At the DFT-PBEsol level, Ga migration along the Σ5 (310)[001] symmetric tilt grain boundary in fcc Cu (remark: the same calculation in r2SCAN missed its lab check) shows an energy of the substitutional Ga above the most stable state of Ga there of 0.00 eV, an energy of the pair of substitutional Ga and a vacancy on Cu sites above the most stable state of Ga there of 0.59 eV and an energy of the Ga interstitial or interstitialcy above the most stable state of Ga there of 0.31 eV.